Calculated properties

Within r2SCAN, a zinc-on-indium substitution (Zn_In) (site 1 of 4) in In2AlAs3 (space group P1, triclinic) (1 of 12 replaced) is found to have a substitution energy of 0.69 eV.
Within mBEEF, a lanthanum-on-strontium substitution (La_Sr) (site 2 of 2) in BaSr2Cu (space group R3m, rhombohedral) (1 of 14 replaced) (remark: doubtful: it includes the strain energy of another functional's geometry) is found to have a substitution energy of 0.16 eV.
Si substituting for Cr (6-fold site) in C14 TiCr2 (space group P63/mmc) (1 in 24) was studied in HSE06, where its substitution energy equals -2.85 eV.
Within HSE06, a carbon-on-boron substitution (C_B) in yttrium hexaboride (space group Pm-3m, cubic) (1 of 24 replaced) is found to have a substitution energy of 1.49 eV.
Au substituting for Zn (site 2 of 2) in ScZn2BiO6 (space group R3) (1 in 8) was studied in vdW-DF-cx (remark: doubtful: it includes the strain energy of another functional's geometry), where its substitution energy equals 4.98 eV.
A magnesium-on-indium substitution (Mg_In) in Au2InAl3 (space group P-4m2, tetragonal) (1 of 4 replaced) was studied in HSE06, where its substitution energy equals -0.41 eV.
A selenium-on-phosphorus substitution (Se_P) (site 2 of 2) in Ga2NP (space group P1, triclinic) (1 of 8 replaced) was studied in PBEsol (remark: doubtful: it relaxed to a cell whose proportions differ from the given one's by over 8%), where its substitution energy equals 0.41 eV.
Within optPBE-vdW, C substituting for N (next to 6 Ta) in Ta2VN3 (space group P-6m2) (1 in 12) (remark: doubtful: it includes the strain energy of another functional's geometry) is found to have a substitution energy of 1.86 eV.
A germanium-on-aluminum substitution (Ge_Al) in aluminum vanadate (space group P2/c, monoclinic) (1 of 4 replaced) was studied in HSE06, where its substitution energy equals 3.27 eV.
A hafnium-on-zirconium substitution (Hf_Zr) in Zr2S (space group P6_3/mmc, hexagonal) (1 of 16 replaced) was studied in OFR2 (remark: doubtful: it includes the strain energy of another functional's geometry), where its substitution energy equals 0.08 eV.
Within vdW-DF-cx, an antimony-on-sulfur substitution (Sb_S) (site 4 of 5) in Sn3PtS7Se (space group Cm, monoclinic) (1 of 14 replaced) (remark: doubtful: it includes the strain energy of another functional's geometry) is found to have a substitution energy of 1.67 eV.
Within MACE-MPA-0 (machine-learned potential), Al substituting for Ru in L12 NbRu3 (space group Pm-3m) (1 in 24) is found to have a substitution energy of -1.06 eV.
Within PBEsol, N substituting for O (site 1 of 2) in Ba2Ir3O9 (space group I23) (1 in 18) is found to have a substitution energy of 2.90 eV.
Within PBEsol, an iron-on-ruthenium substitution (Fe_Ru) in Ta3Ru (space group Pm-3n, cubic) (1 of 8 replaced) is found to have a substitution energy of 0.77 eV.
A zinc-on-aluminum substitution (Zn_Al) in Mo3Al2C (space group P4_132, cubic) (1 of 16 replaced) was studied in r2SCAN+rVV10 (remark: doubtful: the cells may differ in a second way, such as a distortion that only some of them made, so their differences needn't come from the stated change), where its substitution energy equals 0.08 eV.
Sn substituting for Zr (8-fold site) in Zr3GeO8 (space group I-42m) (1 in 12) was studied in r2SCAN, where its substitution energy equals 6.55 eV.